First-principles data

## Si: silicon with 1 C, 1 P and 1 H added, and 1 Si removed, in charge state +2, structure 48bf93
PBEsol results
E − E_start: -2.42 eV